Computed values

MgSnBi2 (R3m), (11-20) surface, 7.3 Å film; revPBE; work function 4.26 eV
TaWMo2S8 (Cm), freestanding sheet, 1L; r²SCAN+rVV10; work function 5.92 eV
fcc Cu, (001) surface plane, 10.7 Å thick film; revPBE; work function 4.39 eV; vs observed: work function = 4.59 eV (fcc, single crystal, (001) face)
Mg2HgZnO4 (Amm2), (010) surface plane, 8.0 Å thick film; revPBE+D3(BJ) (remark: doubtful: the cells may differ in a second way, such as a distortion that only some of them made, so their differences needn't come from the stated change); work function 5.11 eV
PbBi, film, in (010) orientation,, ≈13-Å-thick layer with the outermost Pb substituted by In, indices in the ordered crystal's lattice basis; PBEsol; work function 4.07 eV
Pt2Ga3, film, in (0001) orientation,, approximately 10 Å thick, with In on the outermost Ga sites; RPBE; work function 3.49 eV
Mn2AlB2 MAB phase (Cmmm), (100) surface, 7.2 Å film; PBEsol; work function 4.61 eV
PtCuSn2, film, in (10-10) orientation,, approximately 11 Å thick, with Pb on the outermost Sn sites; LDA; work function 4.23 eV